Calculations on TiW2Si2C5 [R3m] with GGA-PBE yield a mass density of 7.381 g/cm³, a nearest-neighbor distance averaged over all atoms of 1.951 Å, a unit-cell edge length a of 3.178 Å, a cell parameter along the c axis of 41.04 Å and an average distance from the W site to its 4 nearest neighbors of 2.037 Å.